1. Cu2PtNiSr4P4 (space group Imm2, no. 44): r2SCAN meta-GGA average distance from Pt to its 3 nearest neighbors 2.415 angstrom